{"formula": "Co3B", "sg": "Pnma, No. 62", "xc": "GGA-PBEsol", "magnetic moment [μB/atom]": 0.85, "measured": "saturation moment per atom 0.84 μB (Fe3C type, bulk magnetic measurements)"}
{"formula": "KAgIn2Se4", "sg": "I-4, No. 82", "xc": "GGA-PBE", "remark": "doubtful: the cell and its end members may not have kept one structure", "mixing energy relative to AgInSe2 and KInSe2 in the I-42d structure [meV per atom]": 49.10}